First-principles data

[RPBE + transition-state theory with r2SCAN vibrations] Si vacancy on the Hf/Si-terminated (001) surface of FeB-type HfSi, ideal bulk truncation, energetically most favorable termination (remark: the same calculation in r2SCAN missed its lab check on pure metals' adatoms; this ideal face wouldn't be stable in equilibrium): decimal logarithm of the defect diffusivity in cm²/s for surface migration across [010] at 300 °C = -23.6, log10 of the mass-transfer surface diffusivity δs·Ds in cm^3/s across [010] at 100 °C, stoichiometric composition = -63.8, log10 of the mass-transfer surface diffusivity δs·Ds in cm^3/s across [010] at 300 °C, stoichiometric composition = -44.3, log10 of the mass-transfer surface diffusivity δs·Ds in cm^3/s across [010] at 400 °C, stoichiometric composition = -38.9
[RPBE + transition-state theory with r2SCAN vibrations] YSi [Cmcm], Y vacancy (remark: the same calculation in r2SCAN missed its lab check on diffusion in compounds): lg D of the migrating defect in the [001] direction (c axis), D in cm² s⁻¹, 300 °C = -19.4
[PBEsol + transition-state theory with r2SCAN vibrations] osmium vacancy at the silicon-terminated (111) face of OsSi in the CsCl structure, ideal bulk truncation, energetically most favorable termination (remark: the same calculation in r2SCAN missed its lab check on pure metals' adatoms; a lower path may exist; this ideal face wouldn't be stable in equilibrium): log10 D_defect (cm²/s) at 300 °C = -29.7, lg(δD) for surface mass transport, δD in cm³/s, T = 100 °C, stoichiometric crystal = -66.3, lg(δD) for surface mass transport, δD in cm³/s, T = 300 °C, stoichiometric crystal = -47.2, lg(δD) for surface mass transport, δD in cm³/s, T = 400 °C, stoichiometric crystal = -41.9
[PBEsol + transition-state theory with r2SCAN vibrations] the Ni vacancy on Al/Ni-terminated CsCl-type NiAl(110), ideal cut (remark: the same calculation in r2SCAN missed its lab check on pure metals' adatoms): decimal logarithm of the defect diffusivity in cm²/s for surface migration across [001] at 300 °C = -17.4, log10 of the mass-transfer surface diffusivity δs·Ds in cm^3/s across [001] at 100 °C, stoichiometric composition = -43.0, log10 of the mass-transfer surface diffusivity δs·Ds in cm^3/s across [001] at 300 °C, stoichiometric composition = -31.3, log10 of the mass-transfer surface diffusivity δs·Ds in cm^3/s across [001] at 400 °C, stoichiometric composition = -28.1